| Compound | Symmetry | System | Functional | Remark | Result |
|---|---|---|---|---|---|
| Ti on the Si site at the Σ11 (113)[1-10] symmetric tilt grain boundary of fluorite-structured CoSi2 | - | solute coverage of 1.07 nm⁻² | DFT-r2SCAN | not checked against measurements | segregation energy at the most favourable site relative to the corresponding bulk CoSi2 site, negative if bound -0.61 eV |
| ZrO2 with vanadium on 12.5% of its cation sites and charge-compensating vacancies on 3.12% of its cation sites, in the polar orthorhombic Pca2_1 phase | - | fully relaxed, one Zr27V4O64 SQS, uniform shift-across (SA) switching path through Pbcm, O passing through the cation planes | r2SCAN+rVV10 | - | V_TS per cation 32.55 Å^3; theoretical band-gap energy (at the transition state) 1.92 eV |
| amorphous Ta2O5 surface with an OH density of 4.7 nm⁻² | - | HfI4 adsorbed, simulation cell cross-section 1.27 nm² | HSE06-D3(BJ)//r2SCAN+rVV10 | not checked against measurements; includes a surface proton's move; one patch of a glass that a learned potential made; the slab has a lower form | adsorption energy for molecular (undissociated) adsorption, negative if favourable -3.08 eV |
| InGaZnO4 | P2/m | Zn on Ga's site next to interstitial H, with its cations ordered, net spin 1 μB at charge +1 and 0 μB at charge 0 | DD-r2SCAN | from an extrapolated curve; such barriers missed their lab check, and real ones can be far lower | activation barrier for capture of an electron at charge +1, Marcus model 1.16 eV; classical barrier to hole trapping by the defect in charge state 0, from configuration-coordinate curves 0.01 eV; Marcus barrier for hole capture in charge state 0 0.02 eV |
| gaseous pentaethoxotantalum (Ta(OEt)5) | - | O atom (bonded to C and Ta; one of 5 alike), free molecule | r2SCAN+rVV10 | - | O–C bond length 1.42 Å; O–Ta bond length 1.92 Å |
| gaseous BHCl | - | name: chlorohydridoboron | B2GP-PLYP-D3(BJ)//ωB97X-D3(BJ) | not checked against measurements | IE_v 8.70 eV; EA_v 0.06 eV; EA (adiabatic) 0.53 eV; vertical detachment energy of the anion 1.12 eV |
| HBr adsorbed on the clean m-HfO2(001) surface | - | coverage 0.95 per nm², reacted: split into Br (on Hf) and H (on O), 1 Br-H bond opened | rev-vdW-DF2//r2SCAN+rVV10 | not checked against measurements; the surface is metastable, as it has a lower form | reactive adsorption energy E_ads vs. gas-phase adsorbate (more negative = stronger binding) -2.67 eV |
| tetragonal MoSi2 | I4/mmm, No. 139 | freestanding nanowire (growth direction [100], diameter 0.56 nm), 6-atom Mo2Si4 repeat unit | RPBE on rescaled r2SCAN geometries | not checked against measurements; partly reconstructed from the ideal cut | per-atom excess energy E_exc vs. bulk (0 K) 1.313 eV/atom; energy relative to bulk, normalised to the nominal surface area (T = 0 K) 2.18 J/m^2 |
| Si2N2O | Cmc21 | C on N's site, charge 0, spin 1/2, about C1 symmetry, nucleus: O with 2 Si at 1.62 Å, 2.76 Å from the atom with the most spin | r2SCAN on HSE06 geometries | - | quadrupolar coupling constant χ of oxygen-17 -4.90 MHz; spin density integrated over the atom's Voronoi cell 0.023 electrons |
| aqueous oxidation of the Si-H bond of Si(OSiH3)3-H (a cluster model of silicon's native oxide) by HO2⁻ | - | with 3 extra water molecules treated explicitly, 1 mol L⁻¹ etchant, oxidation via a multistep mechanism | LC-ωPBE-D3(BJ)/SMD//B3LYP-D4 | this method missed its lab check | Gibbs free energy of association of the separated reactants into the reactant complex at 25 °C 27.6 kJ/mol; Gibbs free energy of the first transition state (Si-O bond formation) relative to the separated reactants at 25 °C 36.2 kJ/mol; ΔG(INT) vs. separated reactants (adduct, 25 °C) 4.3 kJ/mol; free energy of the second transition state (H–O bond forming, Si–H and O–O bonds breaking, hydrogen transfer) with respect to the isolated reactants at 25 °C 87.9 kJ/mol; ΔG_PC relative to isolated reactants (T = 25 °C) -460.2 kJ/mol |
| substitutional Al (Si site) at the (011) twin boundary of NiSi in the MnP structure | - | solute coverage of 1.51 nm⁻² | RPBE | not checked against measurements; the solute's site lies off the boundary plane | segregation energy at the most favourable site relative to the corresponding bulk NiSi site, negative if bound 0.06 eV |
| hexagonal TaSi2 | P6222, No. 180 | randomly distributed substitutional Ta on Si sites, 5.8 defects per 100 lattice sites, i.e. 9% of the Si sublattice, static lattice, directionally averaged | LDA + Kubo-Greenwood on PBEsol geometries | not checked against measurements | residual electrical resistivity 173 μΩ-cm; concentration-normalised residual resistivity of the defects 30 μΩ cm per % of sites |
| CH2CNC on Co(0001) | - | - | rev-vdW-DF2 | - | Bader charge on the adsorbate (net) -0.97 e; work function change upon adsorption at one adsorbate per 0.85 nm² -0.06 eV; highest adsorbate normal-mode frequency (harmonic approximation) 3056 1/cm |
| isolated Ru adatom on the bare NiAl(110) surface | - | - | transition-state theory on rev-vdW-DF2 with r2SCAN+rVV10's prefactor | the same calculation in r2SCAN+rVV10 missed its lab check on barriers | surface-diffusion hop rate per path, lowest-barrier direction, 25 °C 520 s⁻¹; surface-diffusion hop rate per path, lowest-barrier direction, 100 °C 48000 s⁻¹; surface-diffusion hop rate per path, lowest-barrier direction, 250 °C 8.6e+06 s⁻¹; surface-diffusion hop rate per path, lowest-barrier direction, 400 °C 1.5e+08 s⁻¹ |
| GaAs | - | H interstitial defect | DFT-r2SCAN | - | d_NN(H–As) at q = +1 1.54 Å; d_NN(H–Ga) at q = -1 1.66 Å |
| fluorinated monoclinic ZrO2(-111), with 18.0 F per nm² | - | etch step HCl(g) → Cl (on 1 Zr) + H (on 1 O) (HCl splitting its H-Cl bond, starting over Zr and O), supercell cross-section 1.33 nm² | HSE06-D3(BJ)//r2SCAN+rVV10 | not checked against measurements; a higher saddle may lie on the way; the saddle covers only a later part of the step; the surface is metastable, as it has a lower form | energy barrier from the adsorbed reactants to the transition state 0.95 eV; transition-state energy minus the sum of the isolated reactant energies 0.56 eV; largest energy rise from any state to a later one on the reaction profile (overall barrier) 0.95 eV |
| threefold-coordinated Si atom bonded to two Si and one O, close to the interface of Al2O3/SiO2 on Si(001) | - | in the silicon layer, 0.5 Å away from interface 4 with SiO2, bottom (001) face | DFT-HSE06 | one site in one model; shallow levels aren't counted | stable charge state q for E_F = E_V (Si) 1 e; most stable charge state for a Fermi level at the Si conduction-band edge 0.00 e |
| OH-terminated amorphous Al2O3 (7.2 OH nm⁻²) | - | Al atom (bonded to H and 2 C, and to O of the surface) of intact adsorbed AlHMe2, adsorbate coverage of 0.90 per nm² | PBEsol ΔSCF on r2SCAN+rVV10 geometries | its lab check passed, but had no case like this; one small patch, and a learned potential made the glass; the surface is metastable, as it has a lower form; a bond of the surface opens | Al 2p3/2 core-level shift with respect to the substrate line -1.37 eV |
| the reaction C2H5* + O* → CH3CH* + OH* on Mo(321) | - | - | rev-vdW-DF2 | this method missed its lab check | transition-state energy relative to the separately adsorbed reactants 1.27 eV |
| non-crystalline Ga-Zn oxide of metal composition Ga:Zn = 1:2 | - | O atom (bonded to 2 Ga and 1 Zn; 3.54 Å from the defect) at interstitial H (charge -1; as a hydroxyl; nearest metals Ga at 2.3 Å, Zn at 2.4 Å, Ga at 2.7 Å, Ga at 2.8 Å and Zn at 2.9 Å) | DFT-r2SCAN | such values missed their lab check; a learned potential made the glass; metals trap two of the electrons, and in HSE06 such forms are almost never as stable as charge +1 | ¹⁷O quadrupole coupling C_Q (eQV_zz/h) 5.46 MHz; asymmetry η_Q of the quadrupole coupling tensor 0.36 |
| OH-terminated amorphous SiO2 (4.1 OH nm⁻²) | - | C atom (in C4H12NSi; bonded to 3 H and Si; one of 2 alike) of the adsorbed product of the step O-H* + SiMe2(NMe2)2 → O-SiMe2(NMe2)* + HNMe2, adsorbate coverage of 0.69 per nm² | HSE06 ΔSCF on r2SCAN+rVV10 geometries | its lab check passed, but had no case like this; one small patch, and a learned potential made the glass; the surface is metastable, as it has a lower form; the product may have lower forms | binding energy E_b of the carbon 1s level with respect to the vacuum level of the surface without adsorbates (calibrated to one measured line) 290.01 eV |
| cubic W | Im-3m, No. 229 | rhodium replacing tungsten at the pure edge (1/2)⟨111⟩ dislocation, slip vector 1/2⟨111⟩ on (110), line sense along ⟨112⟩, one defect per 7.7 Å of dislocation length | RPBE on PBEsol geometries | the same calculation in r2SCAN missed its lab check | segregation energy to the dislocation, sign chosen so that positive means attraction 1.42 eV |
| polar orthorhombic (Pca21) ZrO2 with Ca on 3.12% of the cation sites and compensating vacancies on 1.56% of the O sites | - | clamped to the polar phase's (111) plane at +2% biaxial strain, in its own lowest orientation, one quasi-random Zr31CaO63 cell | r2SCAN+rVV10 | - | effective coordination number of calcium 6.0; mean bond length around Ca 2.318 Å; effective coordination number of zirconium 6.5; mean bond length around Zr 2.150 Å; effective coordination number of oxygen 3.3; mean bond length around O 2.153 Å |
| m-HfO2 (space group P21/c) with substitutional Y at 6.25% and Si at 3.12% of cation sites plus charge-compensating vacancies at 1.56% of O sites | - | fully relaxed, single Hf29Y2SiO63 SQS | DFT-PBEsol | not checked against measurements | mean optical dielectric constant 4.81 |